Simulation summary

r2SCAN run on (10-10) Ba2NiSn6 surface (#164), non-spin-polarized finished: work function = 2.94 eV
HSE06 run on scheelite-type lead tungstate finished: net moment = 0.00 μB/atom
r2SCAN run on NaBi5O8 (P-1) finished: density = 7.89 g/cm³, energy above competing phases = 11 meV/atom, cohesive energy = 3.84 eV/atom
r2SCAN run on Ba2BeN2 (#139) finished: volume = 20.5 Å³/atom
r²SCAN+D4 run on SiXe15N16H16O48F32 (#8) finished: energy of formation = -0.58 eV/atom
r2SCAN run on RbZr2(AsO4)3 (#167) finished: depth of the self-trapped hole's level = 2.54 eV, hole self-trapping energy = 0.888 eV
r²SCAN+rVV10 run on (101) Ge5Se7 surface (#12) finished: surface energy = 0.29 J/m2
r2SCAN run on (20-23) BaCuP surface (#194) finished: surface energy = 0.74 J/m2